Simulation summary

| Compound | Space group | System | Functional | Remark | Result |
|---|---|---|---|---|---|
| PbO2 | Pnma | Zr substituting for Pb, 1 in 8 | DFT-HSE06 | doubtful: the average over energy may be far from the value at the Fermi level itself, and can even change the other way | density of states within about 0.4 eV of the Fermi energy 0.020 states/eV per atom |
| ScAuAg | - | (100)-cut slab, about 9 Å thick, with Pd for the outermost Ag | DFT-PBEsol | - | work function φ 3.94 eV |
| Ca₃Zn₈In₃ | C2/m, monoclinic | neutral Va(In) (8-fold site), 28-atom cell | vdW-DF2 | - | density of states within about 0.4 eV of the Fermi energy 0.469 states/eV per atom |
| Pd₂BiTe₃ | P3̄m1, trigonal | As(Bi), 1 in 6 | DFT-PBEsol | - | density of states within about 0.4 eV of the Fermi energy 0.470 states/eV per atom |
| Co₂Pt₃ (110) surface | I4/mmm, tetragonal | 3.8 Å film | HSE12s | doubtful: it includes the strain energy of another functional's geometry | E_surf 2.05 J m-2 |
| Ti₃WNi₂ (110) surface | P4/mmm, tetragonal | 6.6 Å film | DFT-PBEsol | - | E_surf 2.34 J m-2 |
| TiIrSi | Pnma, orthorhombic | W(Ti), 1 in 8 | DFT-HSE06 | doubtful: the cells may differ in a second way, such as a distortion that only some of them made, so their differences needn't come from the stated change | density of states within about 0.4 eV of the Fermi energy 0.310 states/eV per atom |
| 1T-TiSe₂ | - | vanadium-on-Ti substitution, 1 in 9 | r²SCAN+D3(BJ)-ATM | - | density of states within about 0.4 eV of the Fermi energy 0.300 states/eV per atom; spin polarisation in the vicinity of the Fermi level 34.83 %; total magnetization of the cell 1.522 μB; maximum site-projected spin moment 1.529 μB |
| NaLa₂RuO₆ | P2₁/c, monoclinic | Ca(Na), 1 in 4 | optB88-vdW | not the ground state; doubtful: it includes the strain energy of another functional's geometry | ΔE_sub -2.93 eV |
| V₂CuGa | P2₁/m, monoclinic | - | rev-vdW-DF2 | doubtful: it includes the strain energy of another functional's geometry | formation energy per atom -0.10 eV/atom |
| Ti₅NbSb₂ | P4̄m2, tetragonal | - | PET-MAD-S 1.6 (machine-learned potential) | - | average volume per atom 17.7 Å³ per atom |
| BaPtN | P4₂/mmc, tetragonal | Au(Pt), 1 in 8 | SCAN | - | density of states within about 0.4 eV of the Fermi energy 0.324 states/eV per atom |
| Ir5Rh4 | I4/mmm | - | MACE-MPA-0 (machine-learned potential) | - | average volume per atom 14.2 Å³ per atom |
| InSbSnS | R3m | (11-20) surface, 7.1 Å film | DFT-r2SCAN | - | calculated minimum direct band gap 0.831 eV |
| ScGa2Al3N6 | P3m1 | neutral N vacancy (site 2 of 6), 36-atom cell, from the pure elements | DFT-r2SCAN | - | defect formation energy 4.52 eV |
| HfNb₅C₄ (100) surface | C2/m, monoclinic | 13.2 Å film | r²SCAN+SOC | - | density of states within about 0.2 eV of the Fermi energy 0.527 states/eV per atom |
| NaBiZr2O6 | R3 | Sn substituting for Bi, 1 in 4 | r²SCAN+rVV10 | - | total magnetization of the cell 1 μB; maximum site-projected spin moment 0.219 μB |
| Sr₂InSn | P2₁/m, monoclinic | Hf(Sr) (next to 4 In and 3 Sn), 1 in 16 | DFT-HSE06 | - | ΔE_sub 1.95 eV |
| hexagonal U₃O₈ | - | Hf(U), 16.7% Hf | mTASK | - | total magnetization of the cell 2.002 μB; maximum site-projected spin moment 0.718 μB |
| MnTi₃C₂As₂ | P3m1, trigonal | - | DFT-r2SCAN | - | a 3.195 Å; unit-cell edge length c 11.56 Å |
| B3 BeS | - | Sn(Be), 1 in 27 | DFT-PBEsol | - | ΔE_sub 4.78 eV |
| Zn₈S₃Se₂Te₃ | Pm, monoclinic | neutral Va(Te) (site 3 of 3), 32-atom cell, from the pure elements | DFT (LDA) | doubtful: it includes the strain energy of another functional's geometry | defect formation energy 3.05 eV |
| YFe₄As₂ (100) surface | P4₂/mnm, tetragonal | 10.7 Å film | DFT-HSE06 | - | magnetization M 1.52 μ_B/atom |
| NbNi₂Al (110) surface | P4/mmm, tetragonal | 5.9 Å film | MACE-MPA-0 (machine-learned potential) | - | E_surf 1.94 J m-2 |
| K2NaAg3C6N6 | P-31m | neutral N vacancy, 36-atom cell | DD-RSH-CAM | doubtful: the step to a band edge, which was taken from another method's bands, may not hold here | calculated largest eigenvalue gap in the neighborhood of the Fermi level 4.646 eV; calculated E_LUMO − E_HOMO 4.646 eV |
| Zr₃IrGa₅ | P6̄2m, hexagonal | - | DFT-PBEsol | - | bulk elastic modulus 141 GPa |
| CaLaPt₄ | F4̄3m, cubic | Ni(Pt), 1 in 16 | r²SCAN+rVV10 | - | ΔE_sub 1.01 eV |
| Hf4SbAsP2 | P-6m2 | - | DFT-PBEsol | - | lowest zone-centre optic mode frequency (negative when imaginary) 80.12 1/cm |
| Y₂Rh₃GaGe₄ | P4̄m2, tetragonal | Cd(Ga), 1 in 4 | DFT-r2SCAN | - | density of states within about 0.4 eV of the Fermi energy 0.441 states/eV per atom |
| TaWSe₂Te₂ | P3m1, trigonal | - | r²SCAN-L | - | density of states within about 0.4 eV of the Fermi energy 0.411 states/eV per atom |
| BaCu₂Si | Pmmn, orthorhombic | neutral Siᵢ, 32-atom cell, from the pure elements | DFT-HSE06 | doubtful: it includes the strain energy of another functional's geometry | defect formation energy 1.37 eV |
| ZrWSi | Pnma, orthorhombic | - | PET-MAD-S 1.6 (machine-learned potential) | - | bulk elastic modulus 180 GPa |